| compound | symmetry | case | functional | result |
|---|---|---|---|---|
| CaGa2Se4 | Cccm, no. 66 | - | PBEsol | bulk modulus B 37 GPa |
| Pd2AlSn3 | Pn-3m, no. 224 | - | PBEsol | formation energy per atom -0.5 eV per atom |
| K2SiCl6 | Fm-3m, no. 225 | on the lattice of Rb2SiCl6 | HSE06 | average nearest-neighbor distance 2.515 Å; average distance from the K site to its 12 nearest neighbors 3.558 Å |
| In3Al4P7 | R3m | on the lattice of In3Al4As7 | PBEsol | calculated smallest direct gap 1.024 eV |